## MgCdO2 in R-3m
r²SCAN results
average partial charge on magnesium by Bader partitioning: 1.75 e
average partial charge on cadmium by Bader partitioning: 1.22 e
average partial charge on oxygen by Bader partitioning: -1.48 e

## Sr2Cu4Zn3Ga in P-4m2
r²SCAN results
average partial charge on strontium by Bader partitioning: 1.38 e
average partial charge on copper by Bader partitioning: -0.50 e
average partial charge on zinc by Bader partitioning: -0.18 e
average partial charge on gallium by Bader partitioning: -0.20 e

## CrGeIrO6 in P42nm
r²SCAN+U results
average partial charge on chromium by Bader partitioning: 1.98 e
average partial charge on germanium by Bader partitioning: 2.55 e
average partial charge on iridium by Bader partitioning: 2.06 e
average partial charge on oxygen by Bader partitioning: -1.10 e

## Rh5PdAl4 in P4/mmm
r²SCAN results
average partial charge on rhodium by Bader partitioning: -1.68 e
average partial charge on palladium by Bader partitioning: -0.11 e
average partial charge on aluminum by Bader partitioning: 2.12 e

## Hf2Ni2Cu2InAl in P-4m2
r²SCAN results
average partial charge on hafnium by Bader partitioning: 1.51 e
average partial charge on nickel by Bader partitioning: -1.23 e
average partial charge on copper by Bader partitioning: -0.86 e
average partial charge on indium by Bader partitioning: -0.07 e
average partial charge on aluminum by Bader partitioning: 1.24 e

## Ba3Np2VO9 in Cc
r²SCAN+U results
average partial charge on barium by Bader partitioning: 1.58 e
average partial charge on neptunium by Bader partitioning: 2.52 e
average partial charge on vanadium by Bader partitioning: 1.97 e
average partial charge on oxygen by Bader partitioning: -1.31 e

## Pu2Br3F2 in C2/m
r²SCAN+U results
average partial charge on plutonium by Bader partitioning: 1.89 e
average partial charge on bromine by Bader partitioning: -0.72 e
average partial charge on fluorine by Bader partitioning: -0.81 e

## Hf2MnSi2 in C2/m
r²SCAN results
average partial charge on hafnium by Bader partitioning: 1.40 e
average partial charge on manganese by Bader partitioning: -0.06 e
average partial charge on silicon by Bader partitioning: -1.37 e

## SrLaAuSe3 in P2_1/m
r²SCAN+rVV10 results
average partial charge on strontium by Bader partitioning: 1.52 e
average partial charge on lanthanum by Bader partitioning: 1.82 e
average partial charge on gold by Bader partitioning: -0.16 e
average partial charge on selenium by Bader partitioning: -1.06 e

## C8H8ClCuN2 in P-1
r²SCAN+rVV10 results
average partial charge on nitrogen by Bader partitioning: -1.33 e
average partial charge on hydrogen by Bader partitioning: 0.12 e
average partial charge on copper by Bader partitioning: 0.58 e
average partial charge on carbon by Bader partitioning: 0.23 e
average partial charge on chlorine by Bader partitioning: -0.66 e

## AgAl6 in R-3m
r²SCAN results
average partial charge on silver by Bader partitioning: -0.61 e
average partial charge on aluminum by Bader partitioning: 0.10 e

## Ta2NbAu in P4/mmm
r²SCAN results
average partial charge on tantalum by Bader partitioning: 0.60 e
average partial charge on niobium by Bader partitioning: 0.20 e
average partial charge on gold by Bader partitioning: -1.41 e

## Pu3GeC in P6_3/mmc
r²SCAN results
average partial charge on plutonium by Bader partitioning: 1.09 e
average partial charge on germanium by Bader partitioning: -1.57 e
average partial charge on carbon by Bader partitioning: -1.70 e

## Rb5SbO4Cl2 in Amm2
r²SCAN+rVV10 results
average partial charge on rubidium by Bader partitioning: 0.85 e
average partial charge on antimony by Bader partitioning: 2.73 e
average partial charge on oxygen by Bader partitioning: -1.32 e
average partial charge on chlorine by Bader partitioning: -0.84 e

## Ba2Cu2As3 in Cmcm
r²SCAN+rVV10 results
average partial charge on barium by Bader partitioning: 1.32 e
average partial charge on copper by Bader partitioning: 0.00 e
average partial charge on arsenic by Bader partitioning: -0.88 e

## ThIr2Si2 in P4/nmm
r²SCAN results
average partial charge on thorium by Bader partitioning: 1.95 e
average partial charge on iridium by Bader partitioning: -1.81 e
average partial charge on silicon by Bader partitioning: 0.84 e

## Al(HPO4)(H2PO4)·H2O in P2_1/c
r²SCAN+rVV10 results
average partial charge on aluminum by Bader partitioning: 2.63 e
average partial charge on hydrogen by Bader partitioning: 0.66 e
average partial charge on phosphorus by Bader partitioning: 3.91 e
average partial charge on oxygen by Bader partitioning: -1.53 e

## HfZr4TiSi4 in P4/m
r²SCAN results
average partial charge on hafnium by Bader partitioning: 0.90 e
average partial charge on zirconium by Bader partitioning: 1.25 e
average partial charge on titanium by Bader partitioning: 0.89 e
average partial charge on silicon by Bader partitioning: -1.69 e

## La6SnSb2Te3 in C2/m
r²SCAN+rVV10 results
average partial charge on lanthanum by Bader partitioning: 1.55 e
average partial charge on tin by Bader partitioning: -1.80 e
average partial charge on antimony by Bader partitioning: -1.69 e
average partial charge on tellurium by Bader partitioning: -1.38 e

## Zr3Au4Zn4 in Immm
r²SCAN results
average partial charge on zirconium by Bader partitioning: 1.49 e
average partial charge on gold by Bader partitioning: -1.18 e
average partial charge on zinc by Bader partitioning: 0.06 e

## Hg2PCl in Pmma
r²SCAN+rVV10 results
average partial charge on mercury by Bader partitioning: 0.40 e
average partial charge on phosphorus by Bader partitioning: -0.17 e
average partial charge on chlorine by Bader partitioning: -0.64 e

## LaRhIrGe2 in I-4m2
r²SCAN results
average partial charge on lanthanum by Bader partitioning: 1.58 e
average partial charge on rhodium by Bader partitioning: -0.56 e
average partial charge on iridium by Bader partitioning: -0.96 e
average partial charge on germanium by Bader partitioning: -0.03 e

## NaCaCeCl6 in P-31c
r²SCAN+U results
average partial charge on sodium by Bader partitioning: 0.90 e
average partial charge on calcium by Bader partitioning: 1.60 e
average partial charge on cerium by Bader partitioning: 2.10 e
average partial charge on chlorine by Bader partitioning: -0.77 e

## EuIr2Ge2 in I4/mmm
r²SCAN results
average partial charge on europium by Bader partitioning: 1.41 e
average partial charge on iridium by Bader partitioning: -0.84 e
average partial charge on germanium by Bader partitioning: 0.13 e

## CsTlUBr6 in P-31c
r²SCAN+U results
average partial charge on cesium by Bader partitioning: 0.89 e
average partial charge on thallium by Bader partitioning: 0.72 e
average partial charge on uranium by Bader partitioning: 2.27 e
average partial charge on bromine by Bader partitioning: -0.65 e

## YAg2SnCl8 in P2/m
r²SCAN+rVV10 results
average partial charge on silver by Bader partitioning: 0.67 e
average partial charge on yttrium by Bader partitioning: 2.17 e
average partial charge on tin by Bader partitioning: 1.64 e
average partial charge on chlorine by Bader partitioning: -0.64 e

## iridium monoboride (IrB) in P-6m2
r²SCAN results
average partial charge on iridium by Bader partitioning: -0.28 e
average partial charge on boron by Bader partitioning: 0.28 e

## PuB2C in R-3m
r²SCAN results
average partial charge on plutonium by Bader partitioning: 1.62 e
average partial charge on boron by Bader partitioning: 0.36 e
average partial charge on carbon by Bader partitioning: -2.33 e

## PtCu4Au4 in I4/mmm
r²SCAN results
average partial charge on platinum by Bader partitioning: -0.42 e
average partial charge on copper by Bader partitioning: 0.36 e
average partial charge on gold by Bader partitioning: -0.26 e

## Co2Te2BrCl in Pmm2
r²SCAN+rVV10 results
average partial charge on cobalt by Bader partitioning: 0.44 e
average partial charge on tellurium by Bader partitioning: 0.04 e
average partial charge on bromine by Bader partitioning: -0.42 e
average partial charge on chlorine by Bader partitioning: -0.55 e

## NiAs-type cobalt(II) sulfide in P6_3/mmc
r²SCAN results
average partial charge on cobalt by Bader partitioning: 0.75 e
average partial charge on sulfur by Bader partitioning: -0.75 e

## Y3CuAu2 in P-3m1
r²SCAN results
average partial charge on yttrium by Bader partitioning: 1.67 e
average partial charge on copper by Bader partitioning: -1.22 e
average partial charge on gold by Bader partitioning: -1.89 e